compound, space group, case, method, remark, result
WMoPt2, P4/mmm, on the lattice of WMoRh2, hybrid DFT (HSE06), doubtful, ⟨v_F⟩ 5.687 10⁵ m/s
BaLa2Se3, P-3m1, +1.2% shear strain between [11-20] and [0001], DFT (PBEsol), -, electronic density of states near the Fermi level (within about 0.2 eV) 0.466 states/eV per atom; strain energy per atom 0.671 meV per atom; shear stress 0.614 GPa
trigonal Sn6SiC, "P3m1, no. 156", -, optB88-vdW, -, elastic-constant Debye temperature T_D 221.2 K
Lu3TeS2, P-3m1, on the lattice of La3TeS2, DFT (PBEsol), -, calculated band-gap energy 0.00 eV
Ba2CdB2O6, C2/m, -, HISS, -, calculated band-gap energy 6.06 eV
ScCu2, P6/mmm, -, OFR2, -, E_f -0.20 eV/atom
HfWGeSi3, P4mm, -, WC, -, V/N 15.0 Å³ per atom
monoclinic Bi2AsSeS, "C2/m, no. 12", -, DFT (LDA), -, V/N 25.5 Å³ per atom
hexagonal Mo4AlC2As, "P-6m2, no. 187", -, DFT (PBEsol), -, electronic density of states near the Fermi level (within about 0.2 eV) 0.644 states/eV per atom; Hill-averaged shear modulus G_H 83.14 GPa; E_VRH 220.3 GPa; elastic stiffness c11 327.4 GPa; elastic stiffness c12 100.7 GPa; elastic stiffness c13 172.2 GPa
hexagonal YTiB4, "P6/mmm, no. 191", on the lattice of YZrB4, OFR2, -, electronic density of states near the Fermi level (within about 0.2 eV) 0.281 states/eV per atom
monoclinic Ag3PdNi, "P2/m, no. 10", at 16 GPa, DFT (PBEsol), -, electronic density of states near the Fermi level (within about 0.2 eV) 0.516 states/eV per atom
cubic PtPb2, "Fm-3m, no. 225", -, HSE12s+SOC, -, electronic density of states near the Fermi level (within about 0.2 eV) 0.421 states/eV per atom; ⟨v_F⟩ 8.931 10⁵ m/s
trigonal MgZn5Te6, "P3m1, no. 156", -, DFT (PBEsol), -, calculated smallest direct gap 1.274 eV
Hf5TiS6, P-62m, -, AM05, doubtful: it includes the strain energy of another functional's geometry, "E_mix (ref. TiS and HfS, both P-6m2) 8.105 meV per atom"
trigonal CsAg5Bi2, "P3m1, no. 156", -, optB88-vdW, doubtful: it includes the strain energy of another functional's geometry, E_f 0.05 eV/atom
Ag3Al5, Pmm2, -, EAM (force field), -, incompressibility 103 GPa